the hcp Os(0001) / fcc Ir(111) junction, listed from the bottom up, strained by up to 0.4%, close-packed rows parallel by r²SCAN (remark: an idealized interface) -> net Bader charge of the lower Os normalized to interface area 1.6 e/nm², net Bader charge per unit area of the upper Ir -1.6 e/nm²